According to MACE-MPA-0 (machine-learned potential), cubic TaNb in Fd3̄m has a shear modulus (VRH average) of 18.93 GPa, an aggregate Young's modulus Y (VRH) of 54.81 GPa, a C11 of 227.9 GPa, a C12 of 146.9 GPa, a C44 of 10.75 GPa and a Poisson's ratio (Voigt–Reuss–Hill average) of 0.448.
According to PET-MAD-S 1.6+D3(BJ) (machine-learned potential), orthorhombic Li₂HgSiS₂Se₂ in Fmm2 has a shear modulus (VRH average) of 19.20 GPa, an aggregate Young's modulus Y (VRH) of 50.00 GPa, a Poisson's ratio (Voigt–Reuss–Hill average) of 0.302, a polycrystalline P-wave velocity of 3.909 km/s, a transverse wave speed cT in a polycrystalline solid of 2.083 km/s and a ΘD (elastic) of 248.1 K.